Computed values

r²SCAN run on YPdSi3 in I4mm, tetragonal finished: net magnetic moment μ = 0.00 μB per atom